According to revPBE, rock-salt germanium carbide (remark: doubtful) has a density of states within about 0.2 eV of the Fermi level of 0.431 states/eV per atom.
At the DFT-PBEsol level, Hf5CN4 (R-3m) shows a volume of 11.5 Å³ per atom.
According to DFT-r2SCAN, TiSi2O6 (C2) (-1% biaxial strain in the (100) plane) has a hole mass (harmonic mean over directions) of 2.813 m_e.
According to r²SCAN+D3(BJ), chromium(VI) oxide (Ama2) (+1% uniaxial strain along [100]) has a lattice constant a of 5.780 Å, a lattice constant b of 8.268 Å, a lattice constant c of 4.684 Å, a density of 2.967 g/cm³, a longest distance from Cr to its first shell of neighbours of 1.754 Å and a mean transverse strain of -0.261 %. As measured, CrO3 (oC16, Ama2) has a = 5.74 Å (on the paper's own axes). As measured, unstrained CrO3 (orthorhombic, Ama2) has a density of 2.81 g/cm³.
At the PET-OMAD-S (machine-learned potential) level, Ta2Nb2AsN3 (C2) shows a bulk modulus of 246 GPa.
According to DFT-PBE, CdHg2SeTe2 (P3m1) has an elastic constant C44 of 10.94 GPa, a Poisson's ratio (Hill average) of 0.344, a longitudinal speed of sound in a polycrystal of 2.809 km/s, a transverse speed of sound in a polycrystal of 1.371 km/s and an elastic Debye temperature of 140.1 K.
According to MACE-MPA-0 (machine-learned potential), Cr6CoCu (P-6m2) has a volume of 11.7 Å³ per atom.
According to DFT-PBEsol, Zr3VO8 (Pm-3m) (at 2 GPa) has a density of states within about 0.4 eV of the Fermi level of 0.212 states/eV per atom, a spin polarisation near the Fermi level of 99.78 % and a largest spin moment on one atom of 0.915 μB.
According to DFT-r2SCAN, tin(IV) nitride (P31c) has an energy of formation of 0.21 eV per atom.
According to GW (G₀W₀@PBE), GaAl2Sb3 (P3m1) has a calculated smallest direct gap of 1.057 eV.
According to HSE06@PBE, paraelectric LN (at 16 GPa) has a calculated smallest direct gap of 4.800 eV. In experiments on LiNbO3 (R3c) at ambient pressure, the smallest direct gap is 3.9 eV (single crystal, 298 K, direct transition).
At the r²SCAN+D3(BJ) level, AgSn (Pm-3m) (remark: doubtful: it includes the strain energy of another functional's geometry) shows an energy relative to the P3m1 structure of 21.78 meV/atom.